Calculated properties

r²SCAN predicts that monoclinic BrCdCl3K2 in Cm has a highest zone-centre vibration of the computed cell of 234.4 cm⁻¹ and an energy of mixing from K2CdBr4 and K2CdCl4 in the C2/m structure of 6.044 meV/atom.
LDA predicts that GeSe2 in P-3m1 has a highest zone-centre vibration of the computed cell of 281.1 cm⁻¹.
PET-OMat-S (machine-learned potential) predicts that tetragonal InNi2Ti3 in P4/mmm has a highest zone-centre vibration of the computed cell of 291.0 cm⁻¹.
MACE-MPA-0+D3(BJ) (machine-learned potential) gives orthorhombic ClSeY in Pmmn a highest zone-centre vibration of the computed cell of 257.0 cm⁻¹.
PET-OMat-S (machine-learned potential) gives orthorhombic NiPb2Sn2 in Immm a highest zone-centre vibration of the computed cell of 191.7 cm⁻¹.
HSE06 predicts that AlGa3GeAs2Se in Cm has a highest zone-centre vibration of the computed cell of 375.9 cm⁻¹ and an energy of mixing from Ga4GeAs2Se and Al4GeAs2Se in the I-42m structure of 0.287 meV/atom.
MACE-MPA-0 (machine-learned potential) gives tetragonal Ga2MnTi in P4/mmm a highest zone-centre vibration of the computed cell of 271.2 cm⁻¹.
AM05 gives monoclinic S2Sc2Se2Sn in Cm a highest zone-centre vibration of the computed cell of 316.1 cm⁻¹.
SG4 gives cubic Ag4Br3I in Pm-3m a highest zone-centre vibration of the computed cell of 130.9 cm⁻¹.
r2SCAN+D3(BJ)-ATM predicts that hexagonal LiNaO2 in P-6m2 has a highest zone-centre vibration of the computed cell of 741.2 cm⁻¹.
HSE06 predicts that CdPb2HgSTe3 in Pm has a highest zone-centre vibration of the computed cell of 260.0 cm⁻¹.
PBE0+SOC gives LuSF in P4/nmm a highest zone-centre vibration of the computed cell of 386.4 cm⁻¹.
HSE06 predicts that CsKCd2SPo2 in Cm has a highest zone-centre vibration of the computed cell of 306.7 cm⁻¹ and an energy of mixing from Cs2Cd2SPo2 and K2Cd2SPo2 in the C2/m structure of 2.110 meV/atom.
PET-MAD-S 1.6 (machine-learned potential) predicts that cubic NbN (niobium(III) nitride) in Fm-3m has a highest zone-centre vibration of the computed cell of 403.7 cm⁻¹.
SG4 predicts that FrRbAg2TeSe in C2/m has a highest zone-centre vibration of the computed cell of 166.0 cm⁻¹.
In experiments on FeF3 (R-3c), the ordered moment is 4.45 μB (rhombohedral, for Fe, neutron diffraction). r²SCAN predicts that alpha-ferric fluoride (remark: not the ground state) has a highest zone-centre vibration of the computed cell of 632.3 cm⁻¹ and a largest spin moment on one atom of 4.220 μB.